First-principles data

addition reaction RuOF4 + HI → Ru(OH)F4I in the gas phase / ωB97X-D3(BJ) / Hirshfeld partial charge on the Ru atom of the first reactant 1.00 e / r(H-I) for the reacting bond of reactant 2 1.61 Å / MBO(H–I) for the reacting bond in the second reactant 0.99